We ran PBE0 on the vacancy-H pair (V_O–Hᵢ) in zircon-type hafnium silicate (remark: the atom fills the vacancy) and found that its (3+/1+) level relative to the valence band maximum is 2.60 eV and its (1+/1-) level relative to the valence band maximum is 5.95 eV.
When substitutional Ba on the Sr site in strontium nitrate (Sr(NO₃)₂) (Pa-3, #205) is calculated with DD-RSH-CAM, the (0/1-) level relative to the valence band maximum is 8.71 eV and the (0/1-) level's depth below the conduction band minimum is 0.56 eV.